First-principles data

Compound; Symmetry; Theory; Average imaginary part of the interband relative permittivity (800–2500 nm)
tetragonal TiRh₅P; P4/mmm, tetragonal; r2SCAN meta-GGA; 40
Mg2Pd2Au7; Immm; r2SCAN meta-GGA; 31
orthorhombic Hf₃PdPt₂In₂Al; Amm2, orthorhombic; r2SCAN meta-GGA; 22
tetragonal Ni₄RhCu₄; I4/mmm, tetragonal; r2SCAN meta-GGA; 48
GaZr5S8; C2/m; r2SCAN meta-GGA; 20
tetragonal SrLaBi; I4/mmm, tetragonal; r2SCAN+rVV10; 9.6
Ti2VAl; P4/mmm; r2SCAN meta-GGA; 30
orthorhombic CrIr₅; Cmmm, orthorhombic; r2SCAN meta-GGA; 57
tetragonal FePdGa₂; P4/mmm, tetragonal; r2SCAN meta-GGA; 19
orthorhombic Ba₂ZnSn₃; Pmm2, orthorhombic; r2SCAN meta-GGA; 17
SrZn3Sb3; R-3; r2SCAN+rVV10; 12
hexagonal LiTmSn; P6₃mc, hexagonal; r2SCAN meta-GGA; 13
rhombohedral La₂BiS; R3̄m, rhombohedral; r2SCAN+rVV10; 9.7
BaPt6B2; P6/mmm; r2SCAN meta-GGA; 29
orthorhombic YOsB₄; Pbam, orthorhombic; r2SCAN meta-GGA; 20
hexagonal Ca₃IrAl₃Si₂; P6̄2m, hexagonal; r2SCAN meta-GGA; 15